Calculated properties

formula & space group & case & theory & remark & result \\
\hline
Au$_{2}$Al & No. 36 & (010) facet, film thickness 8.8 Å & DFT-PBEsol & - & density of states within about 0.2 eV of the Fermi energy 0.367 states/eV per atom \\
MgPd$_{2}$As & No. 63 & (001) facet, film thickness 14.4 Å & v2-sregTM & - & density of states within about 0.2 eV of the Fermi energy 0.437 states/eV per atom \\
Pd$_{5}$Cu$_{4}$ & No. 139 & - & DFT-HSE06 & - & density of states within about 0.2 eV of the Fermi energy 0.342 states/eV per atom \\
ZrPd$_{5}$Ag$_{2}$ & No. 139 & (100) facet, film thickness 4.0 Å & DFT-PBEsol & doubtful & density of states within about 0.2 eV of the Fermi energy 0.347 states/eV per atom \\
Sc$_{2}$PdAg & No. 225 & (110) facet, film thickness 7.0 Å & DFT-PBEsol & - & density of states within about 0.2 eV of the Fermi energy 0.910 states/eV per atom \\
MnB4 & Pnnm & - & DFT (LDA) & - & density of states within about 0.2 eV of the Fermi energy 0.197 states/eV per atom; DOS spin polarization near E$_{F}$ -11.14 %; maximum site-projected spin moment 0.570 Bohr magnetons \\
Y$_{3}$AsS$_{2}$ & No. 164 & (10$\bar{1}$0) facet, film thickness 6.8 Å & DFT (LDA) & - & density of states within about 0.2 eV of the Fermi energy 0.540 states/eV per atom \\
Sr2AgGa & P4/mmm & (110) surface, 8.1 Å film & AM05 & doubtful & density of states within about 0.2 eV of the Fermi energy 0.864 states/eV per atom \\
Mn$_{3}$Zn$_{2}$Ga$_{2}$ & No. 12 & - & DFT-r2SCAN & - & density of states within about 0.2 eV of the Fermi energy 0.500 states/eV per atom; DOS spin polarization near E$_{F}$ -43.38 %; maximum site-projected spin moment 3.305 Bohr magnetons \\
IrBi2 & C2/m & - & HISS & - & density of states within about 0.2 eV of the Fermi energy 0.401 states/eV per atom \\
Ca$_{2}$Pd$_{2}$Ag & No. 71 & - & r2SCAN+SOC & - & density of states within about 0.2 eV of the Fermi energy 0.306 states/eV per atom \\
(11$\bar{2}$0)-oriented Mn$_2$SiY surface & R3m & 11.5 Å film & vdW-DF2 & - & density of states within about 0.2 eV of the Fermi energy 0.859 states/eV per atom; DOS spin polarization near E$_{F}$ 3.37 %; maximum site-projected spin moment 1.719 Bohr magnetons \\
NiAu5In4 & C2/m & (110) surface, 11.8 Å film & DFT-HSE06 & - & density of states within about 0.2 eV of the Fermi energy 0.338 states/eV per atom \\
La$_{5}$Ir$_{2}$Zn$_{5}$ & No. 12 & (100) facet, film thickness 5.7 Å & r2SCAN+D3(BJ)-ATM & - & density of states within about 0.2 eV of the Fermi energy 0.709 states/eV per atom \\
Cr$_{2}$GaC & No. 166 & (11$\bar{2}$0) facet, film thickness 7.1 Å & DFT-HSE06 & - & density of states within about 0.2 eV of the Fermi energy 0.213 states/eV per atom; DOS spin polarization near E$_{F}$ 7.83 %; maximum site-projected spin moment 2.747 Bohr magnetons \\
Au2Cu8Ge & C2/m & (110) surface, 9.6 Å film & DFT-PBEsol & - & density of states within about 0.2 eV of the Fermi energy 0.389 states/eV per atom \\
ScGe2 & Cmcm & - & DFT-r2SCAN & - & density of states within about 0.2 eV of the Fermi energy 0.377 states/eV per atom \\
RbTmO2 & R-3m & - & DFT-HSE06 & doubtful: the run may have ended in a false, metastable or unconverged electronic or spin state & density of states within about 0.2 eV of the Fermi energy 0.785 states/eV per atom; DOS spin polarization near E$_{F}$ -100 % \\
WMo$_{10}$ & No. 12 & (100) facet, film thickness 14.3 Å & SOGGA & - & density of states within about 0.2 eV of the Fermi energy 0.755 states/eV per atom \\
B2 Er1 Fe2(100) surface & I4/mmm, no. 139 & 3.6 Å film & DFT-r2SCAN & doubtful: the cell isn't fully relaxed & density of states within about 0.2 eV of the Fermi energy 1.041 states/eV per atom; DOS spin polarization near E$_{F}$ -57.76 %; maximum site-projected spin moment 2.738 Bohr magnetons \\
Mn$_{2}$Rh$_{3}$Sb & No. 164 & (10$\bar{1}$0) facet, film thickness 7.5 Å & DFT-PBEsol & - & density of states within about 0.2 eV of the Fermi energy 0.551 states/eV per atom; DOS spin polarization near E$_{F}$ 29.79 %; maximum site-projected spin moment 4.002 Bohr magnetons \\
YbAg$_{2}$Si$_{2}$ & No. 139 & (100) facet, film thickness 4.1 Å & DFT-r2SCAN & doubtful & density of states within about 0.2 eV of the Fermi energy 1.186 states/eV per atom \\
Au$_{2}$Cu$_{3}$ & No. 166 & - & DFT-HSE06 & - & density of states within about 0.2 eV of the Fermi energy 0.239 states/eV per atom \\
Rh2Al3 & P-3m1 & (0001) surface, 10.2 Å film & vdW-DF3-opt1 & - & density of states within about 0.2 eV of the Fermi energy 0.528 states/eV per atom \\
Ti$_{3}$Nb$_{2}$Al$_{2}$ & No. 166 & (0001) facet, film thickness 6.7 Å & AM05 & - & density of states within about 0.2 eV of the Fermi energy 1.558 states/eV per atom \\
MgNiP & P4/nmm & (100) surface, 5.6 Å film & DFT-PBEsol & - & density of states within about 0.2 eV of the Fermi energy 0.632 states/eV per atom \\
ZnInF$_{6}$ & No. 148 & (11$\bar{2}$0) facet, film thickness 10.5 Å & r2SCAN+rVV10+SOC & - & density of states within about 0.2 eV of the Fermi energy 0.786 states/eV per atom \\
ordered Sr$_{0.5}$Ca$_{0.5}$Ga & No. 38 & - & DFT (LDA) & - & density of states within about 0.2 eV of the Fermi energy 0.535 states/eV per atom; avg. Fermi velocity v$_{F}$ 4.807 10⁵ m/s \\
L12 ScRh$_{3}$ & - & - & rVV10 & - & density of states within about 0.2 eV of the Fermi energy 0.899 states/eV per atom; avg. Fermi velocity v$_{F}$ 4.072 10⁵ m/s \\
BaPt$_{2}$As & No. 122 & (110) facet, film thickness 5.5 Å & DFT-HSE06 & - & density of states within about 0.2 eV of the Fermi energy 0.279 states/eV per atom \\
Ca3Mg2Ag & P4/mmm & (110) surface, 7.9 Å film & r2SCAN+D3(BJ) & - & density of states within about 0.2 eV of the Fermi energy 0.835 states/eV per atom \\
AgSb$_{2}$Te$_{4}$ & No. 166 & - & DFT-r2SCAN & - & density of states within about 0.2 eV of the Fermi energy 0.413 states/eV per atom \\